Simulation summary

HISS gives LaCeIr2Ga6 (space group Amm2) (+2% biaxial strain in the (001) plane) a volume of 19.7 Å³/atom. GGA-PBEsol gives Zr2GeN (space group P63/mmc, No. 194) a lowest optical phonon at the zone centre (negative if imaginary) of 82.75 cm⁻¹, a resistivity from phonons at 300 K (in the basal plane) of 15.79 μΩ cm, a resistivity from phonons at 300 K (along c) of 35.68 μΩ cm, an electron-phonon coupling constant λ of 0.527 and an electrons' mean free path at 300 K of 5.931 nm. GGA-PBEsol predicts that Ba2HfPdO6 (space group Fm-3m) (remark: doubtful) has a static permittivity of 22.6. rVV10 predicts that CdSn2As2 (space group R-3m, No. 166) has a lowest optical phonon at the zone centre (negative if imaginary) of 53.88 cm⁻¹. optB88-vdW predicts that CaPdAu (space group Imma, No. 74) has a volume of 20.3 Å³/atom. PET-OMat-S (machine-learned potential) gives Mg2PbGeN4 (space group Pmn21, No. 31) a shear modulus (Hill average) of 66.61 GPa, a Young's modulus (Hill average) of 168.2 GPa, a Poisson's ratio (Hill average) of 0.263, a longitudinal speed of sound in a polycrystal of 5.967 km/s, a transverse speed of sound in a polycrystal of 3.385 km/s and an elastic Debye temperature of 468.0 K. MACE-MPA-0+D3(BJ) (machine-learned potential) gives Cs3Tl2InO6 (space group C2/m, No. 12) a bulk modulus of 78 GPa. r²SCAN predicts that Ba2LaRuO6 (space group R-3, No. 148) (uniaxial [11-20] strain of -1%) (remark: not the ground state) has a lowest optical phonon at the zone centre (negative if imaginary) of 49.58 cm⁻¹. LDA gives Cs3KAuCl3 (space group P4/mmm, No. 123) a mean electronic relative permittivity of 3.074, a long-wavelength refractive index (mean over directions) of 1.753 and a birefringence (extraordinary less ordinary index) of -0.084. SOGGA gives In4GaP4Sb (space group Imm2, No. 44) an energy of formation of -0.12 eV/atom. PET-OMAD-S (machine-learned potential) predicts that CaCuPtSi2 (space group I-4m2, No. 119) (+1.2% (001) biaxial strain) (remark: without LO-TO splitting) has a top optical phonon of 400 cm-1. GGA-PBEsol predicts that KCaScF6 (space group P-6) has an elastic Debye temperature of 467.1 K. PET-OMAD-S+D3(BJ) (machine-learned potential) predicts that GeGaAsTe (space group P3m1, No. 156) (remark: doubtful: it relaxed to a cell whose proportions differ from the given one's by over 8%) has a volume of 24.4 Å³/atom. MACE-MPA-0+D3(BJ) (machine-learned potential) gives AsSCl (space group P21/m, No. 11) (remark: without LO-TO splitting) a top optical phonon of 341 cm-1. PET-MAD-S 1.6 (machine-learned potential) predicts that Au2Si (space group Cmcm) has an energy of formation of 0.08 eV/atom. r²SCAN-L predicts that Ru2IrSi3 (space group P4/mmm) has an energy of formation of -0.37 eV/atom.